Bis(hexafluoroacetylacetonato)copper adsorbed on a full inhibitor layer of (dimethylamino)trimethylsilane (bound by SiMe3(NMe2) + H* → SiC3H9* + C2H7N; 2.8 per nm²), less one molecule per cell, on a-SiO2 slab with 4.1 surface OH per nm² (1.45 nm² cell) was studied in transition-state theory on ωB97M-V//r2SCAN+rVV10 (remark: not checked against measurements; one patch of a glass that a learned potential made; the slab has a lower form; with estimated vibrations), where its Arrhenius activation energy for molecular desorption (250 °C) equals 0.91 eV, its log10 of the rate coefficient for molecular desorption in s⁻¹ at 150 °C equals 7.6, its log10 of the rate coefficient for molecular desorption in s⁻¹ at 250 °C equals 9.7 and its log10 of the rate coefficient for molecular desorption in s⁻¹ at 350 °C equals 11.1.
Within transition-state theory on r2SCAN+rVV10, the reaction MoO2Cl2 → MoO2Cl* + Cl* at a full inhibitor layer of 1,3-diisopropylimidazol-2-ylidene (bound by IiPr → C9H15N2* + ½ H2; 1.7 per nm²) on clean TiN (100) facet (1.78 nm² cell, gas at 10 Pa) (remark: not checked against measurements; from a constrained structure, not a true saddle; its electronic state is in doubt; with estimated vibrations) is found to have an Arrhenius activation energy at 400 °C, relative to the adsorbed state of 0.61 eV, a log10 A (s⁻¹), reaction from the adsorbed state, 400 °C of 13.2, a lg(k/s⁻¹) for the reaction starting from the adsorbed state, 400 °C of 8.6, a log10(k_rev/s⁻¹) at 400 °C of 10.3 and a lg(rf / s⁻¹) per site, reverse reaction excluded, T = 400 °C of 4.2.
An inhibitor layer of butanethiol (bound by BuSH + OH* → C4H9S* + H2O) on m-HfO2(-111) with surface hydroxyls present as bridging OH (2.3 nm⁻²) and terminal OH (2.3 nm⁻²) (1.31 nm² cell) was studied in ωB97M-V//r2SCAN+rVV10 (remark: r2SCAN+rVV10 missed its lab check on layers' densities and losses), where its stepwise reaction energy per added molecule for a coverage increase from 0 to 0.8 molecules/nm² equals -0.41 eV.
Within transition-state theory on rev-vdW-DF2//r2SCAN+rVV10, MoCl5 adsorbed on a full inhibitor layer of imidazole (bound by imidazole → C3H3N2* + ½ H2; 6.1 per nm²) on bare W(110) (1.48 nm² cell, gas at 10 Pa) (remark: not checked against measurements; each molecule is taken to wait as the bound ion; the adsorbed precursor is ionized, so this holds only at about one per cell; with estimated vibrations) is found to have a log10 of the equilibrium fractional coverage of the molecular (non-dissociated) precursor state at 400 °C, ignoring its reactions of 0.0.